{"formula": "Ru3CuAl4", "sg": "Cmmm", "xc": "r2SCAN-L", "DOS near EF (about ±0.2 eV) [states/eV per atom]": 0.283}
{"formula": "rhodplumsite (Pb2Rh3S2)", "case": "(0001) in-plane biaxial strain of +1.6%, no out-of-plane cell relaxation", "xc": "TPSS", "DOS near EF (about ±0.2 eV) [states/eV per atom]": 0.584}
{"formula": "rock-salt gallium telluride", "case": "+0.75% uniaxial deformation along [001]", "xc": "OFR2", "DOS near EF (about ±0.2 eV) [states/eV per atom]": 0.395, "average band velocity magnitude at EF [10⁵ m/s]": 11.36, "strain energy Es [meV atom⁻¹]": 0.070, "uniaxial stress (tension positive) [GPa]": 0.491}
{"formula": "W2N3 (ditungsten trinitride)", "sg": "P63/mmc", "case": "+1.2% uniaxial deformation along [0001]", "xc": "HISS+SOC", "DOS near EF (about ±0.2 eV) [states/eV per atom]": 0.271}
{"formula": "VMoS2Se2", "sg": "P-6m2", "xc": "rev-vdW-DF2", "DOS near EF (about ±0.2 eV) [states/eV per atom]": 0.456, "spin polarization ratio near the Fermi energy [%]": -40.63, "highest spin moment of any atom [μ_B]": 0.671}
{"formula": "WHfS3Se", "sg": "R3m", "xc": "DFT (r2SCAN)", "DOS near EF (about ±0.2 eV) [states/eV per atom]": 0.238}
{"formula": "AgTl2Sb", "sg": "Amm2", "xc": "hybrid DFT (HSE06)", "DOS near EF (about ±0.2 eV) [states/eV per atom]": 0.247, "average band velocity magnitude at EF [10⁵ m/s]": 8.930}
{"formula": "RhFe4Mn5", "sg": "P4/mmm", "xc": "WC", "DOS near EF (about ±0.2 eV) [states/eV per atom]": 1.085, "spin polarization ratio near the Fermi energy [%]": 60.02, "highest spin moment of any atom [μ_B]": 2.565}
{"formula": "3R-tantalum carbosulfide", "sg": "R-3m", "case": "biaxial ε∥ = +3%, (0001) plane", "xc": "DFT (LDA)", "DOS near EF (about ±0.2 eV) [states/eV per atom]": 0.300}
{"formula": "Mo3Ru", "sg": "P21/m", "case": "at a pressure of 12 GPa", "xc": "SCAN", "DOS near EF (about ±0.2 eV) [states/eV per atom]": 0.806}
{"formula": "Zr6FeGaSn", "sg": "P-6", "case": "-3% biaxial strain in the (0001) plane, other dimensions held", "xc": "DFT (PBEsol)", "DOS near EF (about ±0.2 eV) [states/eV per atom]": 1.092, "strain energy Es [meV atom⁻¹]": 31.67, "direction-averaged in-plane stress σip (positive for tension) [GPa]": -8.901}
{"formula": "Ga5Ni2RhRu2", "sg": "R-3m", "xc": "r2SCAN-L", "DOS near EF (about ±0.2 eV) [states/eV per atom]": 0.417}